rhombohedral As4 Hg1 In4 Se1 in R3m, (10$\bar{1}$1) surface, half a layer of As termination above In and Se and, on the other side, half a layer of As termination above Hg by r2SCAN+rVV10 -> averaged surface energy E$_{surf}$ 0.77 J m⁻², tensile surface stress averaged over both faces and all in-plane directions 0.7 N/m
α-Al2O3 in R-3c, F on O's site next to Hf on Al's site by DFT (r2SCAN) (remark: some electrons of F_O–Hf_Al(-3) may be the host's own) -> transition level ε(3−/2−) measured from the VBM 7.04 eV
orthorhombic F4 Te1 in P2$_1$2$_1$2$_1$, (102) surface, F termination above 2 F, F and Te$_2$F$_3$ by r2SCAN+rVV10 -> change in distance of the outermost F atoms from the slab midplane on relaxation -0.07 Å
orthorhombic S4 Y2 Zn1 in Pnma, $\mathrm{Al_{Zn}}$ defect by hybrid DFT (HSE06) -> transition level ε(0/1+) measured from the VBM 3.33 eV, transition level ε(0/1+) measured down from the CBM 0.06 eV